Computed values

| Crystal | Case | Method | Remark | Result |
|---|---|---|---|---|
| splitting of surface-bound BHN(C(CH3)(NCH3))(CH3) into surface-bound BN(C(CH3)(NCH3))(CH3) and one hydrogen adatom on the (111) face of rhodium | - | optB88-vdW//rev-vdW-DF2 | the same calculation in rev-vdW-DF2 missed its lab check | activation energy (Ea) relative to the adsorbed reactant state 0.11 eV |
| first transition state in SiCN hydrolysis in liquid water, modeled as Si-C bond breaking in the Si(NH2)3-CH2SiH3 cluster | 3 further explicit waters, in pure water, associative path; at this point: Si-O forms | B3LYP-D4/C-PCM | - | Si–C(leaving group) distance 1.879 Å; imaginary-mode frequency νi (magnitude) 112 cm-1; d(Si–O) of the forming bond 2.587 Å; forming bond–leaving group bond angle 175 deg |
| an extra Li atom in organosilicate glass (SiCOH) with two methyl groups to three Si | charge +1, mean over cells | HSE06 on r2SCAN geometries | not checked against measurements; the glass is a bond-switching model | Em for migration 10 Å away from the lowest-energy site 0.81 eV |
| (100) face of iridium with one ruthenium atom incorporated substitutionally in its first atomic layer | - | r2SCAN+rVV10 on rescaled rev-vdW-DF2 geometries | the same calculation in rev-vdW-DF2 missed its lab check on pure metals; the real surface reconstructs, unlike this one | substitution energy of Ru for Ir relative to bulk Ru and bulk Ir 0.13 eV; segregation energy ΔE_seg referenced to a like site 3.8 Å beneath the surface (negative values favour this site) 0.24 eV |
| melt-quenched amorphous InGaZnO4 (quench rate 270 K/ps) | O atom (bonded to 3 In and 1 Ga; 2.89 Å from the defect) at an O vacancy holding one H (charge -1; as H on metal; the missing O was bonded to 2 In, 1 Ga and 1 Zn; nearest metals Ga at 1.8 Å, Zn at 1.9 Å, In at 2.3 Å, In at 3.5 Å and In at 3.6 Å) | DFT-r2SCAN | not checked against measurements; a learned potential made the glass; metals trap two of the electrons, and in HSE06 such forms are almost never as stable as charge +1; includes a lasting rearrangement of the glass; without the cell's charged background, about 0.2 eV higher per unit of positive charge; with the core hole its sign may differ | initial-state O 1s core-level shift (CLS) from the mean O binding energy in the defect-free film -0.04 eV; O 1s binding energy shift in the initial-state approximation, relative to the same atom without the defect 0.01 eV |
| amorphous In-Ga-Zn-O (In:Ga:Zn = 3:1:1) | O atom (neighbours In at 2.11 Å (which has 5 O), In at 2.14 Å (6 O), In at 2.18 Å (6 O), In at 2.31 Å (4 O); 2.59 Å from the defect) at an O vacancy (charge 0; the missing O was bonded to 4 In; nearest metals In at 1.9 Å, In at 2.0 Å, In at 2.6 Å, In at 2.6 Å and In at 3.6 Å) | DFT-r2SCAN | not checked against measurements; a learned potential made the glass; with the core hole its sign may differ | initial-state O 1s core-level shift (CLS) from the mean O binding energy in the defect-free film 0.34 eV; O 1s binding energy shift in the initial-state approximation, relative to the same atom without the defect 0.47 eV |
| gas-phase cleavage of the parent ion SiHFClBr⁺ into the fragment ion SiHFCl⁺ and atomic Br | - | ωB97M-V//ωB97X-D3(BJ) | not checked against measurements | dissociation energy (T = 0 K) 1.09 eV |
| the reaction Mo(HBr)(NH2)Br2* → Mo(NH2)Br2* + HBr* on Mo/N-terminated β-Mo2N(001) | - | harmonic transition-state theory on optB88-vdW//rev-vdW-DF2 | the same calculation in rev-vdW-DF2 missed its lab check on barriers | log₁₀ of the forward rate constant kf (s⁻¹) at 200 °C 8.7; log₁₀ of the forward rate constant kf (s⁻¹) at 300 °C 9.5; log₁₀ of the forward rate constant kf (s⁻¹) at 400 °C 10.0; log₁₀(k_−1/s⁻¹), reverse step, per site with θ = 1 for each reacting adsorbate, T = 300 °C 8.2 |
| gaseous CoF(CO)3 | name: tricarbonylfluorocobalt | r2SCAN-D4//ωB97X-D3(BJ) | not checked against measurements | VDE of the anion 2.48 eV |
| Cu2O(100) slab with 5.6 bridge-bonded OH per nm² (native Cu oxide model) | reaction O-H* + MoCp2H2 → O-MoH(C5H5)2* + H2 (MoCp2H2 = bis(cyclopentadienyl)dihydridomolybdenum), cell footprint 1.43 nm², gas pressure set to 10 Pa | transition-state theory on r2SCAN+rVV10 | this method missed its lab check on sticking probabilities; a higher saddle may lie on the way; an unconfirmed saddle; with estimated vibrations | common logarithm of the net per-site reaction rate in s⁻¹ at 150 °C, competition from other reactions ignored -14.7; common logarithm of the net per-site reaction rate in s⁻¹ at 250 °C, competition from other reactions ignored -12.1; common logarithm of the net per-site reaction rate in s⁻¹ at 350 °C, competition from other reactions ignored -10.3; common logarithm of the net per-site reaction rate in s⁻¹ at 450 °C, competition from other reactions ignored -8.9 |
| Pt substituting for one Si atom at a depth of 2.8 Å in Si/Ti-terminated C54-TiSi2(131) | axes chosen so that a < b < c | r2SCAN+rVV10 on rescaled rev-vdW-DF2 geometries | the same calculation in rev-vdW-DF2 missed its lab check on pure metals | substitution energy of Pt for Si relative to bulk Pt and bulk Si 0.28 eV; segregation energy ΔE_seg referenced to a like site 4.6 Å beneath the surface (negative values favour this site) -0.53 eV |
| O-site N dopant in amorphous InGaZnO (In/Ga/Zn = 4/1/1) | site: O, original bonds: O–Ga 1.85 Å, O–Ga 1.87 Å, O–In 2.13 Å | DFT-HSE06 | a learned potential made the glass; not checked against measurements, and a related check on crystals missed; one site in one model | V_O filling energy per ½N2 (charge 0 vacant, -1 occupied, εF at the CBM, negative if energy is released) 0.62 eV; V_O filling energy per ½N2 (charge +2 vacant, -1 occupied, εF at the CBM, negative if energy is released) 1.34 eV |
| gas-phase formation of VO(SiH3)Cl2 and HCl from VOCl3 and SiH4 by silylation | - | PW6B95-D3(BJ)//ωB97X-D3(BJ) | not checked against measurements | activation enthalpy at 298 K relative to the separated reactants on the singlet surface 150.2 kJ/mol |
| reaction [RuCl2(CO)3]2(g) + 5/2 Si2H6(g) → Ru2Si3(s) + 2 SiCl2(g) + 6 CO(g) + 15/2 H2(g) | - | ωB97M(2) with measured sublimation enthalpies and rev-vdW-DF2's formation energy of the solid | the same calculation in ωB97M-V missed its lab check | reaction enthalpy ΔH at T = 298 K 0.89 eV |
| gas-phase dissociation CF3CHFCF3 → i-C3F7 + H | parent molecule: 1,1,1,2,3,3,3-heptafluoropropane | r2SCAN-D4//ωB97X-D3(BJ) | not checked against measurements | D_0 4.08 eV |
| monolayer MoS2, after replacing 5.7 S per nm² by F | 1.40 nm² cell | r2SCAN+rVV10 | a rebuilt layer, which a real surface needn't reach | Bader charge state (average net charge) of newly added F attached to 3 Mo -0.75 e; average F–Mo distance for added F with 3 bonded Mo neighbours 2.242 Å |
| Hf(OEt)4 adsorbed on amorphous SiO2 with 4.1 OH per nm² | not dissociated, surface concentration 0.34E14 cm-2 | rev-vdW-DF2//r2SCAN+rVV10 | the same calculation in r2SCAN+rVV10 missed its lab check; one small patch, and a learned potential made the glass; counts from the monomer, though the vapour can be largely dimers; the surface is metastable, as it has a lower form; at best metastable, as a reacted form is lower in r2SCAN+rVV10 | E_slab+ads − E_slab − E_ads,free -1.33 eV |
| amorphous indium gallium oxide with an atomic In:Ga ratio of 1:1 | O atom (neighbours Ga at 1.88 Å (which has 5 O), In at 2.15 Å (5 O), In at 2.16 Å (5 O), In at 2.33 Å (7 O)), defect-free, melt-quenched sample 1, broadened by 1 eV, energy scale aligned to the experimental peak of ZnO | LAK with a full core hole on r2SCAN geometries | such values missed their lab check; a learned potential made the glass | leading-edge position of the O K-edge XAS at σ_abs = 0.25 Mb 532.08 eV; O K-edge XAS centroid (528–548 eV) 538.62 eV; energy position of peak 1 of 3 in the O K-edge X-ray absorption near-edge structure 534.2 eV; O K-edge absorption peak energy (2nd of 3 peaks) 537.4 eV; energy position of peak 3 of 3 in the O K-edge absorption spectrum 541.4 eV |
| HBr-induced splitting of TaO(OH)2-OTaO(OH)2 (Ta2O5 model cluster) at its Ta–O bond under aqueous conditions | route starting with metal binding of the new group, in 1 M pre-associated etchant with 3 extra explicit solvent waters | LC-ωPBE-D3(BJ)/SMD//B3LYP-D4 | this method missed its lab check; the metal has fewer neighbors than in many solids, so may react far more easily than its film; the metal may hold too few waters; ωB97M-V's barriers on metals are below measured ones; forms with a further bridge, which can be much lower, were left out | ΔG‡(25 °C, largest rise from reactants or any earlier minimum, incl. off-path) 61.7 kJ/mol; log10(k_Eyring/s⁻¹) per bond at 25 °C with 1 mol/L pre-associated etchant 2.0 |
| an isolated pair of neutral B and I atoms | lowest electronic state found, spin-unrestricted | scalar-relativistic r2SCAN | the basis may hold a barely bound electron too tightly | ⟨S**2⟩ at r = 0.15 Å 2.00 |
| Ru(0001) (bare) versus SiOCH, represented by methylated amorphous SiO2 with 2.8 Si–CH3 and 1.4 OH per nm² | initial uptake of bis(cyclopentadienyl)ruthenium after the inhibitor trimethoxy(propyl)silane (100 Pa; a full layer wherever it stays), p_precursor = 10 Pa | transition-state theory on rev-vdW-DF2//r2SCAN+rVV10 (no better than guessing on published processes) | this method missed its lab check on sticking probabilities; first steps on ideal surfaces, not a film's selectivity; one patch of a glass that a learned potential made; the slab may have a lower form; this approach missed its lab check on selectivity; uptake on Ru(0001) may be too high; uptake on SiOCH may be too low | log10 of the relative uptake rate on Ru(0001) versus SiOCH at 150 °C 13.0; log10 of the relative uptake rate on Ru(0001) versus SiOCH at 250 °C 9.6; log10 of the relative uptake rate on Ru(0001) versus SiOCH at 350 °C 7.5 |
| ZnO | nickel-for-zinc substitution (Ni(Zn)), q = +1, S = 3/2, without phonon–carrier scattering, n_def = 1×10²⁰ cm⁻³ | HSE06 (partly with r2SCAN force constants) + T-matrix and Boltzmann transport | the same calculation in r2SCAN missed its lab check on dopants that give free carriers; the defect's scattering is probably a little low; leaves out scattering by the defect's spin or reorientation; the longest shear waves are probably too slow | ⟨τph-def⁻¹⟩ at 0.5 THz 0.0044 ns⁻¹; ⟨τph-def⁻¹⟩ at 1 THz 0.074 ns⁻¹ |
| pair of neutral Ni and Ta atoms in vacuum | best candidate found for the electronic ground state | scalar-relativistic r2SCAN | - | gap from the lowest to the next electron configuration found with the atoms 1.6 Å apart 0.18 eV; gap from the lowest to the next electron configuration found with the atoms 1.8 Å apart 0.13 eV; gap from the lowest to the next electron configuration found with the atoms 2 Å apart 0.12 eV |
| the gas-phase dissociative electron attachment e⁻ + SiMe3(OCH2CF3) → SiMe3 + OCH2CF3⁻ | - | r2SCAN-D4//ωB97X-D3(BJ) | not checked against measurements | minimum energy thermochemically required for the reaction at 0 K 2.46 eV |